Simulation summary

* Au4Nb(110) surface (I4/m), 9.0 Å thick film: DFT (r2SCAN) work function 5.1 eV
* SnPdAuAg(110) surface (F-43m), 9.2 Å thick film: hybrid DFT (HSE06) work function 4.4 eV
* Ni3PdPtFe5(010) surface (Amm2), 5.4 Å thick film: DFT (PBEsol) work function 4.8 eV
* V6Mo (C2/m), (100) surface, 8.9 Å film: DFT (LDA) work function 4.2 eV
* AgNiZr4(101) surface (P4/mcc), 6.2 Å thick film: DFT (r2SCAN) work function 3.5 eV
* Mo6Nb5Ta(001) surface (Immm), 20.3 Å thick film: DFT (PBEsol) work function 4.6 eV
* Pt4Ni5 (I4/mmm), (100) surface, 3.9 Å film: DFT (PBEsol) work function 4.9 eV
* AlAuTa2(100) surface (I4/mmm), 5.8 Å thick film: vdW-DF3-opt1 work function 4.3 eV
* Al4Ru5Ti(110) surface (P4/mmm), 6.4 Å thick film: DFT (PBEsol) work function 4.8 eV
* FeSrN2(010) surface (P21/c), 15.3 Å thick film: DFT (r2SCAN) work function 2.5 eV
* Mg3YCu3 (P63/m), (0001) surface, 10.9 Å film: DFT (LDA) work function 3.3 eV
* Pd2La2Mg3(100) surface (C2/m), 9.6 Å thick film: DFT (PBEsol) work function 3.0 eV